Q: What does HSE06, as a correction to r2SCAN+rVV10 give for the Mg<sub>3</sub>TeO<sub>6</sub>(11-20) surface [R-3] (remark: about 0.6 eV more on a face of like energy)?
A: The HSE06 E<sub>vac</sub> − E<sub>VBM</sub> at the most stable surface is 6.82 eV and the HSE06 electron affinity is 1.38 eV.

Task: estimate the r²SCAN result for Zr4Al3 [P6/mmm].
Answer: B<sub>0</sub> 112 GPa

Q: What does r²SCAN give for the AgV<sub>2</sub>O<sub>6</sub>(1 0 0) surface [P-1]?
A: The surface energy per unit area is 0.57 J/m2.

Task: estimate the HSE06 result for Mn<sub>2</sub>CrO<sub>5</sub> [P-1].
Answer: calculated E<sub>g</sub> (direct) 2.01 eV, crystal density 5.07 g/cm3 and formation energy ΔE<sub>cp</sub> relative to the most competing phases 42 meV/atom

Q: What does r²SCAN give for the ordered Ta<sub>0.875</sub>Nb<sub>0.125</sub>(1 1 4) surface [I4/mmm]?
A: The vacuum work function is 4.81 eV.

Q: What does r2SCAN+rVV10 give for K<sub>2</sub>BeSe<sub>2</sub> [Ibam]?
A: The volume is 26.2 Å³ per atom.

Task: estimate the RPBE result for the Er<sub>2</sub>FeIr<sub>3</sub>(10-12) surface [P6<sub>3</sub>/mmc].
Answer: RPBE adsorption energy of H -0.75 eV, RPBE adsorption energy of O -1.80 eV and ΔE_H* − ΔE_O* (RPBE) 1.05 eV

Q: What does r2SCAN+rVV10 give for the TeSe(1 0 0) surface [P1]?
A: The surface energy per unit area is 0.25 J/m2.

Task: estimate the r²SCAN result for ZrNi<sub>4</sub>Au [F-43m].
Answer: shear modulus μ 96 GPa and elastic modulus (E) 248 GPa

Task: estimate the r²SCAN result for Y<sub>2</sub>ZrO<sub>5</sub> [Cmcm].
Answer: formation energy -3.80 eV per atom

Q: What does r²SCAN give for Ba<sub>4</sub>FeTaO<sub>8</sub> [Cmmm]?
A: The magnetic moment is 0.00 Bohr magnetons per atom.

Task: estimate the r2SCAN+rVV10 result for Hf<sub>10</sub>In<sub>3</sub>Sb<sub>3</sub> [P-62m].
Answer: formation energy -0.43 eV per atom

Q: What does r²SCAN give for AgIn<sub>3</sub>P<sub>2</sub>Te<sub>2</sub> [P-4m2]?
A: The magnetic moment is 0.00 Bohr magnetons per atom.

Task: estimate the RPBE result for the TbY<sub>2</sub>Pd(0 1 0) surface [Pnma].
Answer: RPBE adsorption energy of O -3.431 eV

Task: estimate the r²SCAN result for the hexagonal antiperovskite Ba<sub>3</sub>SbN(10-11) surface [P6<sub>3</sub>/mmc] (remark: may be polar).
Answer: surface energy per unit area 0.52 J/m2

Q: What does r²SCAN give for Ta<sub>5</sub>Mo<sub>2</sub> [I4/mmm]?
A: The area-weighted mean surface energy from the Wulff construction is 2.80 J/m2, the flatness of the minimum-surface-energy crystal shape is 1, the crystal elongation from the Wulff construction is 1, the degree of sphericity of the equilibrium crystal habit is 0.95 and the formation energy E<sub>f</sub> of 5 nm NPs is 0.255 eV per atom.

Task: estimate the r²SCAN result for the (001) surface of BaSe2S [P-421m].
Answer: surface energy per unit area 0.36 J/m2

Task: estimate the r²SCAN result for CrBe<sub>15</sub>Si<sub>16</sub>As<sub>32</sub> [I-4].
Answer: maximum atomic magnetic moment μ<sub>max</sub> 3.25 μ_B, μ<sub>0M</sub> 0.04 T and energy of the lowest non-ferromagnetic order relative to the ferromagnetic state 3 meV per magnetic atom

Task: estimate the r2SCAN+rVV10 result for a LuSb₁₅Br₄₈(100) slab [Cm].
Answer: surface energy per unit area 0.16 J/m2

Task: estimate the r2SCAN+rVV10 result for Sr5Ge3 [I4/mcm].
Answer: shear modulus μ 24 GPa and elastic modulus (E) 57 GPa

Task: estimate the HSE06 result for Rb<sub>2</sub>CdSiSe<sub>4</sub> [I-42m].
Answer: calculated band gap 3.37 eV

Task: estimate the r²SCAN result for Bi12CuIn3O28 [C2].
Answer: B<sub>0</sub> 103 GPa

Q: What does r²SCAN give for K2CrO3 [C2/c]?
A: The B<sub>0</sub> is 61 GPa.

Task: estimate the r2SCAN with spin-orbit coupling result for rocksaline MgMoN<sub>2</sub> (temperature: 300, doping: 20).
Answer: electron m*<sub>cond</sub> at n = 10²⁰ cm⁻³ and 300 K 0.65 mₑ, power factor S²σ at optimal electron doping at 300 K for a relaxation time of 10 fs 21.6 μW/(cm K²), n-type PF_max (best axis, 300 K, τ = 10 fs) 32.5 μW/(cm K²), conductivity effective mass at a hole concentration of 10²⁰ cm⁻³ and 300 K 0.48 mₑ, p-type PF_max (300 K, τ = 10 fs) 3.2 μW/(cm K²) and peak thermoelectric power factor (PF) for holes along the most favourable axis at 300 K with a constant relaxation time of 10 fs 4.2 μW/(cm K²)